First-principles data

formula  system  functional  remark  core-level Cl 2p3/2 binding-energy shift relative to Cl bonded to Ta in gaseous TaCl₅, a mean over 5 such atoms [eV]
bare monoclinic HfO2(001)  Cl atom (bonded to Ta, and to 2 Hf of the surface) of intact adsorbed TaCl5, coverage 0.95 per nm²  HSE06 ΔSCF on r2SCAN+rVV10 geometries  not checked against measurements; the surface is metastable, as it has a lower form; at best metastable, as a reacted form is lower  -0.86